Calculated properties

Within r2SCAN+U, hexagonal terbium nickel aluminum oxide Tb3NiAlO7 [#173] is found to have a ΔE_f of -3.35 eV/atom. Within r2SCAN+rVV10, monoclinic Sc2GeS4 [#11] is found to have a ΔE_f of -1.59 eV/atom.